SiS2 (P21/c), B substituting for Si, 1 in 12 by SevenNet-0+D3(BJ) (machine-learned potential) -> energy of substitution 1.21 eV
β-RuP4 (P-1), (001) surface, 11.6 Å film by DFT (r2SCAN) -> specific surface energy 1.54 J/m^2
trigonal Zn6S2Se3Te (P3m1), V_Se^0 defect (site 1 of 3), 36-atom supercell, elemental reference states by vdW-DF-C09 (remark: doubtful: it includes the strain energy of another functional's geometry) -> defect formation energy 3.40 eV
monoclinic Hf4ZrTi2IrSi8 (Pm), Ni_Si defect (site 8 of 8), 1 out of 16 by DFT (r2SCAN) -> DOS within ~0.4 eV of EF 0.403 states/eV per atom
AgCl (P63mc), (10-10) surface, 10.9 Å film by rSCAN -> ionisation energy 6.72 eV [experiment: AgCl (Fm-3m): ionisation energy 7.55 eV (UPS)]
cubic AlN (001) (Fm-3m), 18.2 Å thin film by DFT (r2SCAN) -> specific surface energy 1.55 J/m^2
C54 TiSi2 (Fddd), (010) surface, 10.2 Å film by MACE-MPA-0 (machine-learned potential) -> specific surface energy 2.00 J/m^2
monoclinic Al3InAsSb3 (Pm) by DFT (PBEsol) -> longitudinal wave speed cL in a polycrystal 4.457 km s⁻¹, polycrystalline transverse sound velocity 2.472 km s⁻¹, Debye temperature derived from elastic moduli 267.5 K
hexagonal WSeTe (P-6m2), Nb_W defect (next to 6 Te), biaxial ε∥ = -0.5% on (0001), doping level 1/8 by r²SCAN+rVV10 -> calculated width of the largest electronic gap close to EF 0.534 eV, calculated energy gap between occupied and unoccupied states 0.000 eV
TiO2 (P3221), (10-11) surface, 3.9 Å film by vdW-DF-cx -> ionisation energy 7.49 eV [experiment: TiO2 (phase not stated): ionisation energy 7.3 eV]
rhombohedral YFe3 (R-3m) by DFT (r2SCAN) (remark: doubtful: it includes the strain energy of another functional's geometry) -> E_form 0.01 eV/atom
orthorhombic Ca6SiGeO2 (Imm2) by PBEsol+D3(BJ) (remark: doubtful: it includes the strain energy of another functional's geometry) -> alloy formation enthalpy from the Imma parent compounds Ca3GeO and Ca3SiO 0.114 meV/atom
rhombohedral La3FeO6 (R3), N_O defect (next to 1 Fe), 16.7% N doping by DFT (PBEsol) -> total magnetization of the cell 4 μ_B, maximum site-projected spin moment 2.677 μ_B
monoclinic GaAl2As3 (C2/m), Pb_Al defect, 1 out of 10 by DFT (PBEsol) -> a-axis length 6.484 Å, unit-cell edge length b 11.34 Å, c-axis length 3.764 Å, mean distance between the dopant and its 6 nearest neighbours 2.874 Å, per-atom volume change ΔV/V0 2.525 %
cubic SrHfMoO6 (F-43m), V_Sr^0 defect, 36 atoms per supercell by DFT (PBE) -> average outward movement of the atoms coordinating the defect site 0.091 Å, largest displacement magnitude among host-lattice atoms 0.111 Å
monoclinic W3MoGeSi7 (Cm), V_Si^0 defect (site 7 of 7), 36 atoms per supercell by r²SCAN+rVV10 -> DOS within ~0.4 eV of EF 0.300 states/eV per atom
Mn3Sn (P63/mmc), (0001) surface, 8.6 Å film by DFT (LDA) -> DOS within ~0.2 eV of EF 1.386 states/eV per atom, spin polarization P close to the Fermi level -1.57 %, maximum site-projected spin moment 2.609 μ_B
tetragonal SrN2 (I4/mmm) by DFT (LDA) -> E_form -1.12 eV/atom
orthorhombic TaNbW2S8 (Pmm2) by DFT (LDA) -> DOS within ~0.4 eV of EF 0.422 states/eV per atom
monoclinic TiTaAl4 (100) (P2/m), 18.1 Å thin film by DFT (PBE) -> work function 4.11 eV
CuO (P42/mmc), (101) surface, 7.6 Å film by BLYP -> specific surface energy 0.64 J/m^2
cubic NaTa2O6 (Fd-3m) by DFT (PBEsol) -> volume per atom 15.8 Å3/atom
orthorhombic BaH2 (010), 8.2 Å thin film by DFT (r2SCAN) -> CBM depth below vacuum 0.78 eV
rhombohedral SnBiSbS4 (R3m) by rev-vdW-DF2 -> volume per atom 25.1 Å3/atom
monoclinic BiSb3Te6 (Pm), sheet, number of layers: 1 by PBE+D3(BJ) -> cleavage energy Ecl 0.45 J/m^2
Nb, (111) film, about 8 Å thick, with Ag for the outermost Nb by DFT (PBEsol) -> calculated band gap 0.00 eV
cubic ZnS by DFT (PBEsol) -> a-axis length 5.355 Å [experiment: a = 5.43 Å (zinc blende)]
ScGaO3 (R-3) by DFT (PBEsol) -> calculated band gap 4.16 eV
hexagonal Lu4P2S3 (P-6m2), Ge_P defect (site 2 of 2), 1 out of 6 by r²SCAN+rVV10 -> calculated energy gap between occupied and unoccupied states 0.000 eV
trigonal InGa3Se2S2 (P3m1), S_Se^0 defect (site 1 of 2), 32-atom supercell, elemental reference states by r²SCAN+D3(BJ) -> defect formation energy -0.26 eV
monoclinic AlBN2 (010) (Cm), 6.8 Å thin film by DFT (PBEsol) -> specific surface energy 1.56 J/m^2
ScHf2C3 (P-3m1), neutral Sc-on-Hf antisite, 24-atom cell, from the pure elements by DFT (PBEsol) -> defect formation energy 1.55 eV